Crystal & Symmetry & Case & Theory & Remark & Result \\
\hline
O vacancy near the interface of an amorphous HfO$_{2}$ layer on a WSe$_{2}$ monolayer & - & 2.0 Å into the amorphous HfO2 from interface 1, total charge +1, reaction: H in the O vacancy → the vacancy + H on a nearby anion & HSE06+D3(BJ) & one path at one site in one model; not checked against measurements & ΔE‡ (forward) 2.72 eV; backward barrier 0.48 eV; ΔE$_{rxn}$ 2.24 eV \\
O–Re pair (neutral atoms, isolated) & - & lowest electronic state found, relative to the separate atoms & scalar-relativistic ωB97M-V & not checked against measurements & pair interaction energy at an interatomic distance of 0.5 Å 881.4 eV; pair interaction energy at an interatomic distance of 0.6 Å 479.0 eV; pair interaction energy at an interatomic distance of 0.7 Å 263.1 eV \\
rearranged form of bare β-Si3N4(0001), after replacing 2 N by 3 O at 2.7 places per nm² & - & reaction 2 N(surface) + 3/2 O2(g) → 3 O(surface) + N2(g), 1.50 nm² cell & HSE06//r2SCAN+rVV10 & not checked against measurements; a rebuilt layer, which a real surface needn't reach; its edge-sharing tetrahedra may be unusually reactive & integral reaction energy at this coverage, averaged from zero coverage -10.92 eV \\
wurtzite AlN with Zn on 8.33% of the cation sites and Zr on 8.33% of the cation sites & - & (0001) film at -2% biaxial strain, one quasi-random Al40Zn4Zr4N48 cell & DFT (r2SCAN) & not checked against measurements & unit-cell parameter a 3.105 Å; cell length c 5.089 Å \\
single Al atom on freestanding monolayer 1H-WS$_{2}$ with an O_S substitutional defect in the upper face & - & - & RPBE on r2SCAN+rVV10 geometries & the same calculation in r2SCAN+rVV10 missed its lab check & binding energy at the most stable site, relative to the free atom (positive = bound) 0.96 eV; saddle-point energy for permeation relative to the free atom 3.81 eV; energy at the most stable site relative to an adatom on the pristine sheet -0.45 eV; energy at the top of the pass-through path measured from the adatom state on the pristine monolayer 4.32 eV \\
Ir & Fm-3m, #225 & random substitution of iridium by silicon, 5.8 per 100 lattice sites & DFT (PBEsol) & - & density ρ 21.7 g/cm3; volumetric strain with respect to the ideal crystal with an equal number of sites (error bar of at least 0.5 percentage points) -0.6 % \\
4H-SiC & - & substitutional Cl on the C site next to a C-on-Si antisite defect, 4H polytype, charge +3, Cs symmetry & HSE06 at r2SCAN's lattice & - & mean C–C distance (defect C to 3 neighbours) 1.524 Å \\
gaseous CHCF & - & 10 Pa in 100 Pa of N2 & unimolecular rate theory on ωB97M-V//PBE0-D3(BJ) & this method missed its lab check on main-group rates; faster routes may be missing & common logarithm of the upper bound to the total one-step unimolecular thermal decomposition rate in s⁻¹ at 100 °C -63.2; common logarithm of the upper bound to the total one-step unimolecular thermal decomposition rate in s⁻¹ at 200 °C -47.0; common logarithm of the upper bound to the total one-step unimolecular thermal decomposition rate in s⁻¹ at 300 °C -36.5; common logarithm of the upper bound to the total one-step unimolecular thermal decomposition rate in s⁻¹ at 400 °C -29.1 \\
Al$_{3}$Sc on Al/Sc-terminated Al$_{3}$Sc(111) (thermal ALD, dosing order: Sc(Me-amd)3, AlH(CH$_{3}$)$_{2}$) & - & doses: 10 Pa for 2 s then 100 Pa for 10 s, with 5 s purges, Me-amd: N,N'-dimethylacetamidinate & a mean-field microkinetic model on rev-vdW-DF2 (worse than guessing on published processes) & this model missed its lab check; the precursor already loosens a ligand as it lands; the model has no sink for the precursor's carbon, so any that stays limits growth; no growth of Al3Sc, with solid AlN favoured; that may be false, as this functional puts deposition too far uphill; the co-reactant alone keeps depositing its own metal; not yet steady & net Al atom uptake per ALD cycle at 100 °C 0.65 atoms/nm²; net Sc atom uptake per ALD cycle at 100 °C 0.00 atoms/nm² \\
single Cu atom on free-standing graphene with a C monovacancy & - & - & HSE06+rVV10 on r2SCAN+rVV10 geometries & the same calculation in r2SCAN+rVV10 missed its lab check & binding energy at the most stable site, relative to the free atom (positive = bound) 3.40 eV; saddle-point energy for permeation relative to the free atom -2.33 eV; energy at the most stable site relative to an adatom on the pristine sheet -3.14 eV; energy at the top of the pass-through path measured from the adatom state on the pristine monolayer -2.07 eV \\
W$_{2}$N & I4$_{1}$/amd, #141 & random vacancies on the W sublattice, 3.1 per 100 lattice sites, or 5% of the W sites, atoms at rest, averaged over directions & r2SCAN + Kubo-Greenwood on PBEsol geometries & not checked against measurements & residual electrical resistivity 83.3 uOhm cm; concentration-normalised residual resistivity of the defects 27 μΩ cm per % of sites \\
polar orthorhombic (Pca21) Hf0.5Zr0.5O2 with Al on 6.25% of the cation sites, Ga on 6.25% of the cation sites and compensating vacancies on 3.12% of the O sites & - & stress-free, one quasi-random Hf14Zr14Al2Ga2O62 cell, uniform polarization reversal with oxygen crossing the cation planes, through Pbcm & DFT (r2SCAN) & not checked against measurements; the polar phase is strongly distorted; includes an atom's hop to another site & switching barrier E$_{b}$ 150.9 meV per formula unit; energy of the switched state relative to the initial state, with the dopant sites unchanged 18.4 meV per formula unit; P$_{s}$ along c (ΔP/2) 78.8 μC/cm2 \\
Cr–Ir pair (neutral atoms, isolated) & - & lowest electronic state found, classical scattering by the repulsive part of the potential, by centre-of-mass energy & scalar-relativistic MP2 & not checked against measurements; far from CCSD(T), as second order isn't enough & σ$_{m}$ at 100 eV 3.94 Å²; σ$_{m}$ at 300 eV 2.64 Å²; σ$_{m}$ at 1000 eV 1.55 Å²; σ$_{m}$ at 3000 eV 0.852 Å² \\
thermal ALD recipe for Ru on Ru(0001) that doses Ru(acac)2(CO)$_{2}$, CH$_{3}$CH$_{2}$I and H$_{2}$ in that order & - & doses: 10 Pa for 2 s then 100 Pa for 10 s then 100 Pa for 10 s, with 5 s purges, acac: acetylacetonate & a mean-field microkinetic model on rev-vdW-DF2 (worse than guessing on published processes) & this model missed its lab check; the model has no sink for the precursor's carbon, so any that stays limits growth; no growth of Ru, with solid C favoured; that may be false, as this functional puts deposition too far uphill; not yet steady & net Ru atom uptake per ALD cycle at 100 °C 0.0091 atoms/nm² \\
elementary step Al(N(CH$_{3}$)$_{2}$)2(Me-amd)* → Al(N(CH$_{3}$)$_{2}$)2* + Me-amd* on the mixed Al/Co termination of CoAl(110) & - & Me-amd: N,N'-dimethylacetamidinate & RPBE//rev-vdW-DF2 & this method puts whole depositions too far uphill & reaction energy for separately adsorbed reactants and products -0.79 eV \\
non-crystalline In$_{2}$O$_{3}$ & - & O atom (bonded to 3 In; 3.10 Å from the defect) at an O vacancy (charge 0; the missing O was bonded to 4 In; nearest metals In at 2.0 Å, In at 2.0 Å, In at 2.4 Å, In at 2.7 Å and In at 4.0 Å) & DFT (r2SCAN) & such values missed their lab check; a learned potential made the glass; it may ionize in a larger cell & ¹⁷O quadrupole coupling constant (C_Q) 4.57 MHz; quadrupolar asymmetry 0.35 \\